* Fe3VZr2 (R-3m), at a pressure of 8 GPa: DFT-r2SCAN (remark: doubtful) volume 14.5 Å³ per atom
* ordered In0.5Ga0.5S0.5Se0.5 (R3m): PBEsol on HSE06 bands + spin-orbit coupling hole mobility at 300 K (in the basal plane) 28.02 cm²/(V s), hole mobility at 300 K (along c) 181.7 cm²/(V s), hole mobility at 300 K (in the strained plane, on average) 28.02 cm²/(V s), hole mobility at 300 K (normal to the strained plane) 181.7 cm²/(V s)
* AlInSrGe2 (P3m1): DFT-r2SCAN formation energy -0.42 eV per atom
* Cu2HgIn2Se5 (Cm): PET-OMAD-S (machine-learned potential) formation energy -0.36 eV per atom
* AuCs2Cl (Cmcm): DFT-r2SCAN volume 42.1 Å³ per atom
* Ni3PtSi2 (P4mm): DFT-r2SCAN density of states within about 0.2 eV of the Fermi level 0.190 states/eV per atom, Drude plasma energy (mean over directions) 3.514 eV, Drude plasma energy (in the basal plane) 3.718 eV, Drude plasma energy (along c) 3.066 eV, resistivity times mean free path, ρλ (mean over directions) 25.50 10⁻¹⁶ Ω m², resistivity times mean free path, ρλ (in the basal plane) 22.59 10⁻¹⁶ Ω m²
* TaWV2S8 (Pmm2): DFT-r2SCAN net magnetic moment 0.21 μB per atom
* ordered KCaP0.5As0.5 (P4mm): MACE-MPA-0+D3(BJ) (machine-learned potential) shear modulus (Hill average) 11.98 GPa, Young's modulus (Hill average) 31.58 GPa, elastic constant C11 50.59 GPa, elastic constant C12 12.44 GPa, elastic constant C13 22.11 GPa, elastic constant C33 46.68 GPa
* RbSiH2 (C2): DFT-PBEsol mean electron effective mass 0.49 electron masses
* Bi2BaO4 (C2/m), biaxially strained by +1.2% in the (100) plane: PET-OMAD-S+D3(BJ) (machine-learned potential) (remark: without LO-TO splitting) highest zone-center phonon frequency 634 cm⁻¹
* ZnCsI3 (Cmc2_1), at a pressure of 6 GPa: DFT (LDA) volume 31.7 Å³ per atom
* NiCo4 (I4/m): DFT-PBEsol bulk modulus 240 GPa
* Na2K3Br5 (C2/m): GW (G0W0 from r²SCAN) calculated smallest direct gap 6.933 eV
* ordered Ge0.5Si0.5S2 (I-4): DFT-r2SCAN (remark: without LO-TO splitting) highest zone-center phonon frequency 527 cm⁻¹
* Bi4AsPSe3S (Cm): DFT-r2SCAN density 7.238 g/cm³, mean distance to the nearest neighbour 2.606 Å, lattice constant a 11.08 Å, lattice constant b 4.112 Å, lattice constant c 13.21 Å, β of the conventional cell 112.6 °
* RbTlBa2Br6 (R3): AM05 calculated smallest direct gap 4.373 eV
* TlYGeBr6 (P312): DFT-r2SCAN lowest optical phonon at the zone centre (negative if imaginary) 18.02 cm⁻¹, mean electronic relative permittivity 3.939, long-wavelength refractive index (mean over directions) 1.985, birefringence (extraordinary less ordinary index) -0.105
* AlB4N5 (I-4m2), -2.25% biaxial strain in the (001) plane: M06-2X calculated band gap 7.40 eV
* Li2AgPSe2S2 (Fmm2): r²SCAN+D4 static dielectric constant 8.1
* GaNbSc2C (P4/mmm): WC density of states within about 0.2 eV of the Fermi level 0.613 states/eV per atom
* Pb3Sc4Ge (Cm): DFT (LDA) volume 22.0 Å³ per atom
* ZnScY2 (P4mm): DFT-r2SCAN resistivity at 300 K 97.2 μΩ cm
* ZrBa6Se5O3 (Fmm2): DFT-r2SCAN (remark: without LO-TO splitting) highest zone-center phonon frequency 613 cm⁻¹
* CuAgBr6 (R-3): SevenNet-l3i5 (machine-learned potential) (remark: doubtful: it relaxed to a cell whose proportions differ from the given one's by over 8%) elastic constant C11 15.73 GPa, elastic constant C12 12.64 GPa, elastic constant C13 12.89 GPa, elastic constant C33 22.92 GPa, elastic constant C44 -12.95 GPa
* Pt3CoSi8 (Cmmm): optB86b-vdW volume 15.3 Å³ per atom
* BaRuIrAs2 (I-4m2): DFT-HSE06 volume 21.3 Å³ per atom
* ordered InP0.4Sb0.6 (R3m): DFT-r2SCAN formation energy -0.24 eV per atom
* SnTiHfO6 (P312): DFT-r2SCAN hole mass (harmonic mean over directions) 1.250 m_e, highest zone-centre vibration of the computed cell 729.0 cm⁻¹, energy of mixing from Ti2SnO6 and Hf2SnO6 in the P-31m structure 12.14 meV/atom
* Ba2CaSeO6 (Fm-3m), on the lattice of Ba2SrSeO6: mTASK calculated smallest direct gap 3.633 eV
* Li3TlKI5 (Cm): DFT-HSE06 density 4.240 g/cm³, mean distance to the nearest neighbour 2.941 Å, lattice constant a 15.62 Å, lattice constant b 4.573 Å, lattice constant c 11.11 Å, β of the conventional cell 117.4 °
* Zr2RuIn (P4/mmm): DFT-r2SCAN volume 19.9 Å³ per atom
* Pb3Au6Nb2Ta (Cmmm), at the lattice parameters of TaNb2Au6Ga3: DFT-r2SCAN (remark: without LO-TO splitting) highest zone-center phonon frequency 237 cm⁻¹